{"compound": "Si₄C₃Ge", "space_group": "Pmc2₁", "system": "neutral germanium-on-silicon antisite defect (Ge_Si) (next to 2 C), pure-element reservoirs, 32-atom supercell", "method": "DFT (LDA)", "remark": "doubtful: it includes the strain energy of another functional's geometry", "E_f [eV]": 0.5}